At the r²SCAN level, Rb3EuSb2O6 (P-3m1) shows a calculated lowest direct bandgap of 0.62 eV and a calculated band gap with SOC of 0.53 eV.